First-principles data

At the r²SCAN level, Ca6V2N6H (R-3) shows a nearest neighbours (V–N) of 1.82 Å, a nearest neighbours (Ca–N) of 2.45 Å and a nearest neighbours (Ca–H) of 2.69 Å.
At the r²SCAN level, Rh2AuZn3 (P4/mmm) shows a mean interband ε2 from 800 to 2500 nm of 35.
According to r²SCAN, Mn3CoAsP3 (Pm) has a quadrupole coupling size (As) of 81.1 MHz and a highest NQR line (As) of 43.0 MHz.
According to r²SCAN, Ti3MnCo2 (P4/mmm) has a states at the Fermi level of 0.44 per eV per atom.
At the r2SCAN+rVV10 level, C10H8N4O6V (P21) shows a computed least direct gap of 1.68 eV.
At the HSE level, CaMoF5 (C2/c) shows a computed band gap of 3.72 eV.
According to r²SCAN, Sc3PdO (Cmcm) has a plasma frequency of 2.68 eV, a rms Fermi velocity of 2.47 ×10⁵ m/s, a resistivity times mean free path of 17.9 ×10⁻¹⁶ Ω m², a lowest plasma frequency of 1.78 eV, a highest plasma frequency of 3.05 eV and a resistivity times mean free path along best axis of 13.8 ×10⁻¹⁶ Ω m².
At the r²SCAN level, PbMgF4 (Cmc21) shows a mean Bader basin volume (Pb) of 20.5 Å³, a mean Bader basin volume (Mg) of 4.4 Å³ and a mean Bader basin volume (F) of 14.0 Å³.
According to r2SCAN+rVV10, C18H11N3O2 (P1) has a hole mass (at 9° from [1−10]) of 1.7 m_e, a hole mass (at 10° from [110]) of 8.9 m_e and a hole mass (normal to the ab plane) of 42 m_e.
At the HSE level, AgMg5O6 (C2/m) shows a sizes of the largest moments within atomic spheres (Ag) of 0.48 μB and a sizes of the largest moments within atomic spheres (O) of 0.12 μB.
According to r2SCAN+rVV10, CoPdTe4 (C2/m) has an elastic constant (C46) of -1.4 GPa.
At the r²SCAN level, ScTaGe (P4/nmm) shows a states at Fermi level with spin-orbit coupling of 0.46 per eV per atom.
According to r²SCAN, CaZr2S4 (Cmcm) has a colour CIELAB (L*) of 57, a colour CIELAB (a*) of 2, a colour CIELAB (b*) of 4 and a colour CIELAB (C*) of 4.
At the r2SCAN+rVV10 level, Na2LiInSb2 (Ibam) shows an energy above hull of 0.0 meV/atom, a cohesive energy of 2.56 eV/atom, a density of 4.24 g/cm³ and a formation energy with spin-orbit coupling of -0.542 eV/atom.
According to r2SCAN+U, K2NiF6 (Fm-3m) has an electron density of states mass of 6.3 m_e, an effective density of conduction states at 300 K of 4e+20 per cm³, a distance to the next conduction band of 0.21 eV, a hole mass of 7.6 m_e, a hole density of states mass of 21 m_e and an effective density of valence states at 300 K of 2.5e+21 per cm³.
According to r²SCAN, KCaCoH6 (F-43m) has a field gradient Vzz (K) of 0.00 ×10²¹ V/m², a field gradient Vzz (Ca) of 0.00 ×10²¹ V/m², a field gradient Vzz (Co) of 0.00 ×10²¹ V/m², a field gradient Vzz (H) of 0.98 ×10²¹ V/m², a field gradient's asymmetry (H) of 0.04 and a quadrupole coupling size (H) of 0.067 MHz.
At the r²SCAN level, Ba6Sr2Ca (P21/m) shows a nearest neighbours (Ba–Ba) of 4.34 Å, a nearest neighbours (Sr–Ca) of 4.34 Å, a nearest neighbours (Ba–Ca) of 4.36 Å and a nearest neighbours (Ba–Sr) of 4.38 Å.
According to r²SCAN, AcGa2BO6 (C2/c) has a mean Bader charge (Ga) of 1.95 e, a mean Bader charge (Ac) of 2.37 e, a mean Bader charge (B) of 2.45 e and a mean Bader charge (O) of -1.45 e.
At the r²SCAN level, BaNi2Ge2 (Pnma) shows a computed band gap of 0.00 eV.
According to r²SCAN, Y2Ni2Pt5Cu (P4/mbm) has a magnetic moment of 0.13 μB per atom.
At the r²SCAN level, Ba12Zn6Al (Im-3) shows a shear modulus of 7.4 GPa, a Young's modulus of 18.8 GPa, a Poisson ratio of 0.28, a density of 4.26 g/cm³, a hydrostatic bulk modulus of 14.0 GPa and a universal anisotropy index of 0.00.
According to r²SCAN, EuNiAs2 (Cmcm) has a plasma frequency of 3.15 eV, a rms Fermi velocity of 3.97 ×10⁵ m/s, a resistivity times mean free path of 21.7 ×10⁻¹⁶ Ω m², a lowest plasma frequency of 1.55 eV, a highest plasma frequency of 4.26 eV and a resistivity times mean free path along best axis of 12.9 ×10⁻¹⁶ Ω m².
According to r²SCAN, NbWSi (Pnma) has a colour CIELAB (L*) of 78, a colour CIELAB (a*) of 0.00, a colour CIELAB (b*) of 1 and a colour CIELAB (C*) of 1.
According to HSE, CaSbF5 (C2/c) has a computed least direct gap of 4.04 eV, a computed band gap with spin-orbit coupling of 3.99 eV and a computed least direct gap with spin-orbit coupling of 3.99 eV.